Computed values

## α-cristobalite SiO2(101) with 4.9 single silanols per nm², loss peak (mostly the O-H stretch of weakly hydrogen-bonded OH bonded to Si) in the infrared difference spectrum (after less before, reacting groups only, field normal to the surface, 20 cm-1 line width) of the step O-SiMe3* + WF6 → O-WF5* + SiMe3F (earlier: SiMe3(NMe2) binds at O-H and loses NMe2 as HNMe2), 1.6 nm² cell
r²SCAN+rVV10 results
remark: not checked against measurements; the product may have lower forms
IR intensity loss per cell (equivalent single line of the same peak height): 45 km/mol